Computed values

* ScTiCo₂, film, in (110) orientation,, with a thickness of about 8 Å: DFT-PBEsol density of states within about 0.2 eV of the Fermi level 0.820 states/eV per atom, largest spin moment on one atom 0.000 μB, spin polarisation near the Fermi level -0.37 %
* Pd₂In₃ [P3̄m1], Y-on-In substitution (11-fold site), site fraction 1/18: DFT-PBEsol density of states within about 0.4 eV of the Fermi level 0.306 states/eV per atom
* W2Ir5Pt [Amm2]: DFT-r2SCAN density of states within about 0.4 eV of the Fermi level 0.636 states/eV per atom
* Hf₅Zr₂C₇ [I4/mmm], N-on-C substitution (next to 2 Hf and 4 Zr), 14.3% N-doped: DFT-r2SCAN lattice constant a 3.282 Å, lattice constant c 32.57 Å, mean distance from the doped site to its 6 nearest neighbours 2.333 Å, change in volume per atom -1.048 %
* AgFeS2O8 [C2/m], neutral O interstitial, 36-atom cell, from the pure elements: DFT-PBEsol (remark: not the ground state) formation energy 1.76 eV
* ordered SnS₁.₅Te₀.₅ [P1]: optB86b-vdW density of states within about 0.4 eV of the Fermi level 0.183 states/eV per atom
* KH₂CoPO₅ [Pmn2₁], Ge-on-P substitution, site fraction 1/4: DFT-PBEsol net spin moment of the cell 13 μB, largest spin moment on one atom 2.666 μB
* Hf₂Zr₂C [C2/m]: DFT-PBEsol elastic Debye temperature 317.1 K
* CaMgCu [P4/nmm]: BEEF-vdW density of states within about 0.4 eV of the Fermi level 0.590 states/eV per atom, shear modulus (Hill average) 19.72 GPa, Young's modulus (Hill average) 50.04 GPa, elastic constant C11 55.73 GPa, elastic constant C12 27.03 GPa, elastic constant C13 25.85 GPa
* TaW₂MoS₈ [Cm], neutral vacant S site (site 4 of 8), relative to the pure elements, supercell of 24 atoms: MACE-MPA-0 (machine-learned potential) (remark: doubtful: it includes the strain energy of another functional's geometry) formation energy 2.62 eV
* Ni₃Cu₄ [I4/mmm], neutral Ni-on-Cu antisite defect (site 1 of 2), 35-atom supercell, Ni-rich conditions: DFT-r2SCAN formation energy 0.15 eV
* AgGaSTe [Cc], Ge-on-Ga substitution, site fraction 1/8: PET-MAD-S 1.6 (machine-learned potential) substitution energy 1.61 eV